Within PBEsol+SOC, rock salt plutonium monoantimonide(001) (12.3 Å thick layer) is found to have a surface energy per unit area of 0.8 J m⁻². cubic ordered Mg₀.₅Zn₀.₅Ag(110) in Fm3̄m (11.3 Å thick layer) was studied in r2SCAN meta-GGA, where its surface energy per unit area equals 1.0 J m⁻². orthorhombic ZnCa₂O₃(010) in Immm (14.0 Å thick layer) was studied in r2SCAN meta-GGA, where its surface energy per unit area equals 0.7 J m⁻². The (110) surface of Ca2PtAu in P4/mmm (5.0 Å film) was studied in HSE06 hybrid DFT (remark: doubtful: it includes the strain energy of another functional's geometry), where its surface energy per unit area equals 0.7 J m⁻². tetragonal Ni₂YSb₂(100) in P4/nmm (4.4 Å thick layer) was studied in HSE06 hybrid DFT (remark: doubtful: it includes the strain energy of another functional's geometry), where its surface energy per unit area equals 0.7 J m⁻². Within r2SCAN meta-GGA, laurionite-type SrHOI(010) (4.2 Å thick layer) is found to have a surface energy per unit area of 0.3 J m⁻². Within r2SCAN+SOC, rhombohedral BiAuPd₄Mg₂(112̄0) in R3̄m (9.1 Å thick layer) (remark: doubtful: it includes the strain energy of another functional's geometry) is found to have a surface energy per unit area of 0.9 J m⁻². monoclinic Sn₂AgNi₃Sb(010) in Cm (6.2 Å thick layer) was studied in MACE-MPA-0 (machine-learned potential), where its surface energy per unit area equals 0.8 J m⁻². Within HSE03, tetragonal CrMoTa₄(110) in P4/mmm (6.7 Å thick layer) (remark: doubtful: it includes the strain energy of another functional's geometry) is found to have a surface energy per unit area of 2.9 J m⁻². orthorhombic RuTiSi(100) in Pnma (6.0 Å thick layer) was studied in HSE06 hybrid DFT (remark: doubtful: it includes the strain energy of another functional's geometry), where its surface energy per unit area equals 2.9 J m⁻². Within HSE06 hybrid DFT, tetragonal PtCo₂Si₂(100) in P4/mbm (9.9 Å thick layer) (remark: doubtful: it includes the strain energy of another functional's geometry) is found to have a surface energy per unit area of 1.0 J m⁻². Within GGA-PBEsol, the (11-20) surface of Ti2In2N in R-3m (10.9 Å film) is found to have a surface energy per unit area of 1.5 J m⁻². Within r2SCAN+SOC, the (11-20) surface of BaSrZn2Sn2 in P-3m1 (6.9 Å film) (remark: doubtful: it includes the strain energy of another functional's geometry) is found to have a surface energy per unit area of 0.8 J m⁻². Within DFT-LDA, monoclinic Sn₂Te₅(100) in C2/m (5.8 Å thick layer) (remark: doubtful: it includes the strain energy of another functional's geometry) is found to have a surface energy per unit area of 0.2 J m⁻². The (001) surface of AgSn2Bi in Cmcm (8.5 Å film) was studied in GAM (remark: doubtful: it includes the strain energy of another functional's geometry), where its surface energy per unit area equals 0.4 J m⁻². Within HSE06 hybrid DFT, hcp barium(101̄0) (15.0 Å thick layer) (remark: doubtful: it includes the strain energy of another functional's geometry) is found to have a surface energy per unit area of 0.3 J m⁻². Within GGA-PBEsol, the (001) surface of Ta10W in C2/m (18.5 Å film) is found to have a surface energy per unit area of 3.0 J m⁻². Within HISS, orthorhombic Ba₃Ge₄(010) in Immm (12.4 Å thick layer) (remark: doubtful: it includes the strain energy of another functional's geometry) is found to have a surface energy per unit area of 0.8 J m⁻². Within r2SCAN+rVV10, tetragonal ScBa₂O₄(001) in I4/mmm (6.6 Å thick layer) is found to have a surface energy per unit area of 0.7 J m⁻². orthorhombic Pd₃Sr₂(110) in Cmce (7.2 Å thick layer) was studied in r2SCAN+D3(BJ)-ATM, where its surface energy per unit area equals 1.2 J m⁻². tetragonal MoZr₅(101) in P4/mmm (12.7 Å thick layer) was studied in r2SCAN meta-GGA (remark: doubtful: the cells may differ in a second way, such as a distortion that only some of them made, so their differences needn't come from the stated change), where its surface energy per unit area equals 1.9 J m⁻². rhombohedral silver chloride(112̄0) in R3m (6.3 Å thick layer) was studied in GGA-PBEsol, where its surface energy per unit area equals 0.1 J m⁻². orthorhombic PtLaMg₂(010) in Cmcm (5.2 Å thick layer) was studied in GGA-PBEsol, where its surface energy per unit area equals 0.9 J m⁻². orthorhombic CuSrS₂(001) in Cmcm (6.8 Å thick layer) was studied in HSE06 hybrid DFT (remark: doubtful: it includes the strain energy of another functional's geometry), where its surface energy per unit area equals 0.7 J m⁻².